Calculated properties

Ba5Hg3O (P4/nmm) by r²SCAN+rVV10 => V/N 34 A^3/atom
lead iodide (Cccm) by r²SCAN+rVV10 => E_form -0.7 eV atom⁻¹ [observed: PbI2 (P-3m1): formation enthalpy = -41.8 kcal/mol (298 K)]
Mn2FeAlC (P4/mmm) by DFT-r2SCAN => volumetric mass density 5.69 g/cm^3, energy above the convex hull of competing phases 38 meV/atom, cohesive energy E_c 4.60 eV atom⁻¹, electronic density of states at the Fermi level N(E_F) 0.32 per eV per atom
Ni4CdGa3Pb intermetallic (P4/nmm) by DFT-PBEsol => volumetric mass density 9.77 g/cm^3, energy above the convex hull of competing phases 82 meV/atom, electronic density of states at the Fermi level N(E_F) 0.42 per eV per atom
Ba6Sr20MgO26 (barium strontium magnesium oxide) (Cm) by DFT-r2SCAN => net magnetic moment μ 0.0 μ_B/atom
cubic perovskite strontium ferrate(IV) (Pm-3m) by r²SCAN+U => V/N 11 A^3/atom
Ba5 Ge3 O1(102) (P4/ncc) by r²SCAN+rVV10 => vacuum work function 2.1 eV
ScNiAl intermetallic (Imma), (211) face, spin-paired calculation by DFT-r2SCAN => vacuum work function 3.9 eV
Gd16 Nb1 O40 Si7 (P1) by DFT-r2SCAN => elastic shear modulus 57 GPa, Young's modulus (Y) 150 GPa
Cu2 Si1 Te4 Zn1 (I-4) by DFT-HSE06 => calculated band gap 1.3 eV [observed: Cu2 Si1 Te4 Zn1 (stannite, I-42m): band gap = 1.47 eV (300 K, direct)]
AlSi2B2O5N2(OH) (C2) by DFT-r2SCAN => V/N 10 A^3/atom
As1 Na2 Sb1 Te4 (P2/m) by DFT-HSE06 => calculated band gap 0.9 eV